Crystal & Case & Theory & Al–N interatomic distance for the new bond in the product structure [Å] & Cl–Al interatomic distance for the new bond in the product structure [Å] \\
\hline
clean AlN(10-10) & reaction AlCl3(g) → AlCl2* + Cl* (dissociative adsorption; AlCl2 goes to the N atom and Cl to the Al atom) at two top atoms that face each other across a trough (bare Al and bare N), 1.23 nm² cell & r2SCAN+rVV10 & 1.93 & 2.41 \\